{"compound": "B1 Co6 Pa2(111)", "space_group": "Fm3̄m, #225", "method": "r2SCAN", "WF [eV]": 4.1}
{"compound": "BaAu5", "space_group": "P6/mmm", "system": "(11-21) surface", "method": "r2SCAN+rVV10", "surface energy per unit area [J/m2]": 0.9}